{"compound": "RbFe2S3", "space_group": "Cmcm, no. 63", "system": "uniaxial strain ε = -0.8% along [100]", "method": "DFT-PBE", "longest S–neighbour distance in the first coordination sphere [Å]": 2.191, "mean transverse strain ε_trans [%]": 0.242}
{"compound": "Sb4Se2STe3", "space_group": "Cm", "system": "+1.5% biaxial strain in the (010) plane", "method": "DFT-PBEsol", "longest S–neighbour distance in the first coordination sphere [Å]": 2.600, "lattice strain Δd/d0 of the (010) planes [%]": -0.736}